Calculated properties

At the r2SCAN+D3(BJ) level, a Te substitutional on Se in hexagonal SbSeCl (space group P6_3mc, no. 186) (substituted fraction x = 1/18) shows a ΔE_sub of 0.22 eV.

According to r2SCAN+D3(BJ), triclinic HfTaSe2Te2 (space group P-1, no. 2) has a DOS within ~0.4 eV of EF of 0.441 states/eV per atom.

According to DFT-PBEsol, a (010)-oriented surface of monoclinic SrAuSbSe3 (space group P2_1/m, no. 11) (4.0-Å-thick slab) has a surface energy σ of 0.37 J/m2.

At the DFT-PBEsol level, tetragonal Sc2NbSi2 (space group P4/mbm, no. 127) shows a calculated bandgap energy of 0.00 eV.

According to DFT-PBEsol, an Al substitutional on Si (site 1 of 10) in trigonal SnSi5 (space group P3m1, no. 156) (substituted fraction x = 1/30) has a DOS within ~0.4 eV of EF of 0.113 states/eV per atom.

According to r2SCAN+D3(BJ)+SOC, a neutral Zr vacancy (site 1 of 5) in monoclinic Hf2Zr5C3N4 (space group Cm, no. 8) (supercell of 42 atoms) has a DOS within ~0.4 eV of EF of 0.215 states/eV per atom.

At the DFT-r2SCAN level, a neutral Si vacancy in orthorhombic Y3Si (space group Pnma, no. 62) (supercell of 32 atoms) shows a DOS within ~0.4 eV of EF of 1.123 states/eV per atom.

At the BLYP level, orthorhombic Ba2AuCu (space group Amm2, no. 38) shows a DOS within ~0.2 eV of EF of 0.712 states/eV per atom and an average vF of 4.413 10⁵ m/s.

At the DFT-r2SCAN level, Ca2ZnNSb (space group P4/mmm) shows a DOS within ~0.4 eV of EF of 0.106 states/eV per atom.

According to DFT-HSE06, the (001) surface of AuSn2 (space group C2/c) (10.7 Å film) has a calculated bandgap energy of 0.00 eV. Measurements on bulk AuSn2 (Pbca) find a band gap of 0 eV (a metal, no gap).

According to DFT-PBEsol, orthorhombic In2TeS (space group Ima2, no. 46) (remark: doubtful: the cell and its end members may not have kept one structure) has a mixing energy relative to InTe and InS in the I4/mcm structure of 25.95 meV atom⁻¹.

According to WC, a Co substitutional on Zn in stannite-type Cu2ZnGeTe4 (substituted fraction x = 1/4) (remark: doubtful: the moment doesn't fit the electron count, so bands are partly filled on this k-mesh) has a net magnetic moment of the simulation cell (spin only) of 2.46 μ_B and a highest spin magnetic moment among all atomic sites of 1.887 μ_B.

At the DFT-r2SCAN level, a (001)-oriented surface of LiInSi2O6 pyroxene (5.1-Å-thick slab) shows an ionization potential of 6.23 eV.

According to DFT-HSE06, a (110)-oriented surface of cubic Cs2SiH6 (space group Fm-3m, no. 225) (8.9-Å-thick slab) has a calculated Eg (direct) of 3.266 eV.

At the HSEsol level, the (110) surface of SrLa4Se5 (space group I4/mmm) (12.1 Å film) (remark: doubtful: it includes the strain energy of another functional's geometry) shows a surface energy σ of 0.58 J/m2.

According to r2SCAN+rVV10, a neutral Sn vacancy in trigonal SnGeTe3 (space group P-31m, no. 162) (30-atom supercell, elemental reference states) has a defect formation energy of 1.63 eV.

At the DFT-HSE06 level, a Bi substitutional on Ta in trirutile-type NiTa2O6 (substituted fraction x = 1/8) shows a calculated maximum gap around the Fermi energy of 2.781 eV, a calculated HOMO-LUMO energy gap ΔEHL of 2.781 eV, a net magnetic moment of the simulation cell (spin only) of 8 μ_B and a highest spin magnetic moment among all atomic sites of 1.755 μ_B.

According to PET-OMat-S (machine-learned potential), neutral antisite Nb on the Co sublattice (next to 4 Co, 2 Cr and 6 Nb) in orthorhombic NbCrCo (space group Amm2, no. 38) (36-atom supercell, elemental reference states) has a defect formation energy of 1.04 eV.

At the r2SCAN+SOC level, a (110)-oriented surface of tetragonal Sc3Zr (space group P4/mmm, no. 123) (6.8-Å-thick slab) (remark: doubtful: it includes the strain energy of another functional's geometry) shows a surface energy σ of 1.31 J/m2.

According to WC, a (001)-oriented surface of tetragonal AuAl (space group P4/nmm, no. 129) (10.5-Å-thick slab) has a work function φ of 4.26 eV.

According to SevenNet-0 (machine-learned potential), a neutral Si vacancy (site 2 of 3) in La2Rh3ZnSi4 (space group P-4m2) (40-atom cell, from the pure elements) has a defect formation energy of 1.95 eV.

According to DFT-PBEsol, a Br substitutional on Cl (next to 1 Mn) in tetragonal Fr2MnCl4 (space group I4/mmm, no. 139) (substituted fraction x = 1/16) has a net magnetic moment of the simulation cell (spin only) of 0.000 μ_B and a highest spin magnetic moment among all atomic sites of 4.354 μ_B.

At the DFT-HSE06 level, monoclinic CsHgBrICl (space group P2_1/m, no. 11) (remark: doubtful: the cell and its end members may not have kept one structure) shows a mixing energy relative to CsHgBrI2 and CsHgBrCl2 in the P21/m structure of -0.069 meV atom⁻¹.

At the DFT-PBEsol level, a (010)-oriented surface of monoclinic Ca2AlGeAs (space group P2_1/m, no. 11) (4.2-Å-thick slab) shows a calculated bandgap energy of 0.28 eV.